{"compound": "added Ru atom in a-Si3N4", "system": "charge q = -1, E_F − E_VBM = E_g/2, mean of the per-cell minimum-energy sites", "method": "r2SCAN+rVV10 on r2SCAN geometries", "remark": "not checked against measurements; a learned potential made the glass; the guest binds to a flaw of the glass in some cells", "E_sol (ref. bulk Ru) [eV]": 2.33, "E_sol (ref. free Ru atom) [eV]": -4.34}
{"compound": "α-cristobalite SiO2(101) with 4.9 single silanols per nm²", "system": "C atom (in C2H6Al; bonded to 3 H and Al; one of 2 alike) of the adsorbed product of the step O-SiMe3* + AlMe3 → O-AlMe2* + SiMe4 (earlier: SiMe3(NMe2) binds at O-H and loses NMe2 as HNMe2), coverage 0.61 per nm²", "method": "PBEsol ΔSCF on r2SCAN+rVV10 geometries", "remark": "not checked against measurements; the product may have lower forms", "shift in C 1s binding energy from that of C bonded to 3 H and Al in gaseous trimethylaluminum (TMA) [eV]": -0.38}
{"compound": "elementary step CH3C(C)CHC(C)CH3* → CH3C(C)CH* + CH3CC* on Ru(0001) at an N precoverage of 3.9 nm⁻²", "system": "slab cell with a surface area of 1.02 nm²", "method": "r2SCAN+rVV10//rev-vdW-DF2", "remark": "not checked against measurements; the layer rearranges into a higher form than its reference, and a lower one may exist; the search may have missed a lower arrangement of the layer", "reaction energy with each species adsorbed separately [eV]": 0.77}
{"compound": "α-Al2O3", "space_group": "R-3c", "system": "Ge on Al's site, charge 0, spin 1/2, about C3 symmetry, nucleus: Al with 6 O at 1.84 to 1.98 Å, 2.85 Å from the atom with the most spin, mean of 3 alike", "method": "DFT-HSE06", "remark": "this charge is never the stable one", "²⁷Al C_Q [MHz]": 1.95, "asymmetry parameter of the electric-field-gradient (EFG) tensor": 0.76, "spin density integrated over the atom's Voronoi cell [electrons]": -0.001, "l = 1 component of the spin population in the atom's PAW sphere [electrons]": -0.001}
{"compound": "a-InGaZnO4 with OH coverage of 6.9 nm⁻²", "system": "C atom (bonded to H, O and 2 C) of intact adsorbed iPrOH, adsorption density 0.86 nm⁻²", "method": "r2SCAN ΔSCF on r2SCAN+rVV10 geometries", "remark": "not checked against measurements; one small patch, and a learned potential made the glass; the surface is metastable, as it has a lower form", "core-level C 1s binding-energy shift (relative to C bonded to H, O and 2 C in gaseous iPrOH) [eV]": -0.48, "initial-state part of the C 1s shift (relative to C bonded to H, O and 2 C in gaseous iPrOH) [eV]": 0.83, "final-state (screening) part of the C 1s shift (relative to C bonded to H, O and 2 C in gaseous iPrOH) [eV]": -1.31}
{"compound": "Si(111) with 100% of its topmost atoms present as Si–H (one H each)", "system": "band of the umbrella of CH3 bonded to C (3 modes per cell) at the reacting site after the step Si-H* + Hf(NEtMe)4 → Si-Hf(NEtMe)3* + HNEtMe, 1.2 nm² per periodic cell", "method": "rev-vdW-DF2", "remark": "the product may have lower forms", "mean harmonic wavenumber weighted by IR intensity [cm^-1]": 1346}
{"compound": "ethylenediamine-assisted Si–O hydrolysis step in the aqueous etching of SiO2 (modeled by the SiF3-OSiH3 cluster)", "system": "with 3 extra explicit water molecules and 1 M etchant, via an associative route", "method": "LC-ωPBE-D3(BJ)/SMD//B3LYP-D4", "remark": "this method missed its lab check", "relative Gibbs energy of the pre-reactive complex (25 °C, separated reactants as zero) [kJ/mol]": 30.9, "Gibbs free energy at 25 °C of adduct intermediate Int1 referenced to the infinitely separated reactants [kJ/mol]": -55.4, "Gibbs free energy of TS2 (Si–O bond formation with H transfer) relative to the separated reactants at 25 °C [kJ/mol]": -16.2, "Gibbs free energy change from the separated reactants to the second intermediate, an adduct, at 25 °C [kJ/mol]": -51.5, "G(TS3, Si-O breaking + H transfer) − G(separated reactants) at 25 °C [kJ/mol]": -14.9, "Gibbs free energy of the product complex relative to the separated reactants at 25 °C [kJ/mol]": -53.5}
{"compound": "germanium", "system": "substitutional Se, charge state +1, 1 unpaired electron, free-carrier scattering neglected, defect concentration 1 × 10²⁰ cm⁻³", "method": "HSE06 (partly with r2SCAN force constants) + T-matrix and Boltzmann transport", "remark": "the same calculation in r2SCAN missed its lab check on dopants that give free carriers; leaves out scattering by the defect's spin or reorientation; from a small supercell, whose images affect the defect strongly", "k_L (T = 200 K) [W/m·K]": 54.2, "k_L (T = 400 K) [W/m·K]": 31.4, "k_L (T = 600 K) [W/m·K]": 22.3}
{"compound": "the sublimation Li8(OtBu)8(s) → Li8(OtBu)8(g)", "system": "molecular crystal, space group I-4, 1 formula unit per primitive cell", "method": "rev-vdW-DF2", "remark": "this method missed its lab check on differences between like compounds; the crystal's structure is less sure, from a coarse mesh", "zero-point energy contribution to the sublimation enthalpy [kJ/mol]": -3.2}
{"compound": "a-Si3N4 with 4.3 NH2/nm² and 4.3 NH/nm²", "system": "bis(acetylacetonato)dioxomolybdenum adsorbed on a full inhibitor layer of acetylacetone (enol) (bound by Hacac + NH2* → C5H7O2* + NH3; 3.4 per nm²), in-plane cell area 1.16 nm²", "method": "rev-vdW-DF2//r2SCAN+rVV10", "remark": "not checked against measurements; crowded by its periodic images; one patch of a glass that a learned potential made; the slab has a lower form", "molecular adsorption energy, E(surface + molecule) − E(surface) − E(molecule) [eV]": -0.96}
{"compound": "gas-phase dissociative electron attachment e⁻ + SiPh(OMe)3 → Si(OMe)3 + Ph⁻", "method": "PBE0-D3(BJ)//ωB97X-D3(BJ)", "remark": "not checked against measurements", "reaction threshold energy from thermochemistry at 0 K [eV]": 3.49}
{"compound": "bare TiN(100)", "system": "reaction Ru(dmbd)(CO)3 → Ru(dmbd)(CO)2* + CO* (Ru(dmbd)(CO)3 = tricarbonyl(2,3-dimethylbutadiene)ruthenium) at a full inhibitor layer of acetylacetone (enol) (bound by Hacac → C5H7O2* + ½ H2; 3.4 per nm²), 1.78 nm² cell", "method": "rev-vdW-DF2//r2SCAN+rVV10", "remark": "not checked against measurements; from a constrained structure, not a true saddle; its electronic state is in doubt", "reaction barrier from the adsorbed state [eV]": 4.05}
{"compound": "interstitial H near the GeO2/Ge(001) interface", "system": "1.7 Å deep in the amorphous GeO2 measured from interface #1, number of bonds: 1 to O for charge +1 e, 1 to H for charge -1 e", "method": "DFT-HSE06", "remark": "one site in one model", "total spin magnetisation in charge state +1 [μB]": 0.00, "shortest interatomic distance from the H atom to a bonded neighbour, O, charge state +1 [Å]": 1.002, "q_IAO(H), charge state +1 [e]": 0.40}
{"compound": "NH2-terminated AlN(0001) with NH3 replacing NH2 on one in four of the top Al atoms", "system": "Si atom (in Cl5Si2; bonded to 3 Cl and Si) of reacted Si2Cl6 (split into Cl5H2NSi2 (with NH2 from the slab, with no bond to the surface) and Cl (on Al)), adsorption density 1.00 nm⁻²", "method": "r2SCAN ΔSCF on r2SCAN+rVV10 geometries", "remark": "not checked against measurements; the slab has an unscreened polarization field; other products may be lower", "Si 2p3/2 CLS vs. the Si site with 3 Cl and one Si as bonded neighbors in gas-phase Si2Cl6 [eV]": -1.85, "initial-state contribution to the Si 2p3/2 core-level shift relative to Si bonded to 3 Cl and Si in gas-phase Si2Cl6 [eV]": -1.02, "ΔBE_final-state(Si 2p3/2) vs. Si bonded to 3 Cl and Si in Si2Cl6(g) [eV]": -0.83}
{"compound": "F⁻ attack on a SiH2(OH)-GeH3 cluster representing SiGe with Si–Ge bond rupture in aqueous medium", "system": "with 3 extra explicit water molecules and 1 M etchant, via an associative route", "method": "ωB97M-V/SMD//B3LYP-D4", "remark": "this method missed its lab check; rough, as its top isn't a saddle; ωB97M-V's barriers for Ge and SiGe are far above those from measured etch rates", "gas-phase electronic energy term in the Gibbs free energy barrier ΔG‡ at 25 °C [kJ/mol]": -43.8, "continuum solvation contribution to ΔG‡ at 25 °C [kJ/mol]": 26.6, "zero-point correction to the Gibbs free energy barrier at 25 °C [kJ/mol]": 9.4, "thermal enthalpy term ΔH‡_therm of the Gibbs energy of activation at 25 °C [kJ/mol]": -2.7, "ΔG‡ − ΔH‡ at 25 °C (entropic term, −TΔS‡) [kJ/mol]": 57.2}
{"compound": "Ta((CH3)3CNH2)(NH2) adsorbed on N-terminated ε-TaN(10-11)", "method": "rev-vdW-DF2", "shortest adsorbate-to-substrate Ta–N bond distance [Å]": 2.03, "nearest-neighbor distance from adsorbate Ta to surface Ta [Å]": 2.83, "shortest adsorbate-to-substrate N–Ta bond distance [Å]": 2.42, "internal C-C bond length of the adsorbate [Å]": 1.53, "length of the longest Ta-N bond within the adsorbed species [Å]": 2.30, "C–N bond length in the adsorbate [Å]": 1.51}
{"compound": "I-transfer step from adsorbed AlHI2 to the Cu(111) surface, AlHI2* → AlHI* + I*", "method": "harmonic transition-state theory on optB88-vdW//rev-vdW-DF2", "remark": "the same calculation in rev-vdW-DF2 missed its lab check on barriers; an adsorbate has partly split", "log10 of the reverse rate constant in s⁻¹ at 300 °C, per site at unit coverages": 12.1}
{"compound": "the gas-phase dissociation InMeEt → InMe + C2H5", "method": "CCSD(T)//ωB97X-D3(BJ)", "remark": "not checked against measurements", "bond strength (BDE, 0 K) [eV]": 0.84}
{"compound": "M-phase (P21/c) Hf0.5Zr0.5O2 (001) film with 6 layers of metal ions and vacuum on both sides", "system": "ordered in alternate Hf and Zr planes, surface peroxide formed by adding 2 O per face to a 27 Å² cell", "method": "r2SCAN+rVV10", "remark": "not checked against measurements", "effective coordination number in cation layer 1, counted from the surface with the higher vacuum level": 6.6, "effective coordination number in cation layer 2, counted from the surface with the higher vacuum level": 6.5, "effective coordination number in cation layer 3, counted from the surface with the higher vacuum level": 6.6, "effective coordination number in cation layer 4, counted from the surface with the higher vacuum level": 6.6, "effective coordination number in cation layer 5, counted from the surface with the higher vacuum level": 6.5, "effective coordination number in cation layer 6, counted from the surface with the higher vacuum level": 6.7}
{"compound": "antipolar o-HfO2 (Pbca) with Si substituted at 6.25% of the cation sites", "system": "in-plane cell vectors of the polar phase's (001) plane scaled by -3% biaxial strain, own orientation of lowest energy, one special quasi-random Hf30Si2O64 cell", "method": "HSE06 on r2SCAN+rVV10 geometries", "remark": "not checked against measurements", "calculated band-gap energy (counting any defect levels) [eV]": 5.5}
{"compound": "gas-phase reaction TiEt4 + HF → TiEt3F + C2H6", "method": "r2SCAN-D4//PBE0-D3(BJ)", "remark": "not checked against measurements", "ΔrH(298 K) [kJ/mol]": -242.7}
{"compound": "gas-phase dissociative ionization e⁻ + tfac → CH3C(O)CHCO⁺ + CF3 + 2 e⁻", "system": "parent molecule: the neutral radical of the trifluoroacetylacetonato ligand", "method": "ωB97M-V//ωB97X-D3(BJ)", "remark": "not checked against measurements", "reaction threshold energy from thermochemistry at 0 K [eV]": 10.70}
{"compound": "Cl-covered NiAl(110) at a coverage of 13.0 Cl atoms/nm², starting from the clean surface", "system": "removal of one surface atom as NiCl2(g), 0.92 nm² slab cell", "method": "r2SCAN+rVV10", "remark": "not checked against measurements; a rebuilt layer, which a real surface needn't reach; an upper bound; r2SCAN+rVV10's magnetism here may be an artefact", "minimum removal energy over the sites sampled, any ligands coming from the surface [eV]": 3.34}
{"compound": "amorphous HfO2 with 6.7×10¹⁴ OH/cm²", "system": "reaction O-H* + MoCl5 → O-MoCl4* + HCl at a full inhibitor layer of bis(dimethylamino)dimethylsilane (bound by SiMe2(NMe2)2 + H* → SiC4H12N* + C2H7N; 1.7 per nm²), in-plane cell area 1.19 nm²", "method": "optB88-vdW//r2SCAN+rVV10", "remark": "not checked against measurements; from a constrained structure, not a true saddle; one patch of a glass that a learned potential made", "energy of the transition state with respect to the separated reactants [eV]": -0.53, "reaction barrier from the adsorbed state [eV]": 0.37, "change in transition-state energy due to the inhibitor (inhibited − uninhibited, most favorable site on each) [eV]": 1.35}